Calculated properties

| Formula | Symmetry | System | Method | Remark | Formation energy [eV] |
|---|---|---|---|---|---|
| GaAl7P3As5 | Pm | neutral Al vacancy (site 6 of 7), 32-atom cell, from the pure elements | HSE06 hybrid DFT | doubtful: it includes the strain energy of another functional's geometry | 5.47 |
| Ca4Au3Sb | I4/mmm | neutral Sb vacancy, 32-atom cell, from the pure elements | r2SCAN meta-GGA | doubtful | 2.22 |
| Hf₆TiN₇ | R3̄ | neutral Hf vacancy, 28-atom supercell, elemental reference states | r2SCAN meta-GGA | doubtful | 1.29 |
| MgCu₅ | P6/mmm | neutral Cu vacancy (8-fold site), 36-atom host supercell, Cu-rich regime | DFT-LDA | doubtful: it includes the strain energy of another functional's geometry | 1.25 |
| ordered InP₀.₁₂₅As₀.₇₅Sb₀.₁₂₅ | Fmm2 | neutral In vacancy (next to 3 As and 1 Sb), 32-atom supercell, elemental reference states | r2SCAN meta-GGA | doubtful | 3.34 |
| Ba2ZnN2 | I4/mmm | neutral Ba interstitial, 25-atom cell, from the pure elements | r2SCAN meta-GGA | - | 2.89 |
| Mg₃Au₂In | Pmc2₁ | neutral Au vacancy (next to 1 In and 8 Mg), 24-atom supercell, elemental reference states | optB86b-vdW | doubtful: it includes the strain energy of another functional's geometry | 1.76 |
| Y₄AsTe₃ | Cmmm | neutral interstitial N atom, 32-atom supercell, elemental reference states | DFT (PBEsol) | - | -1.00 |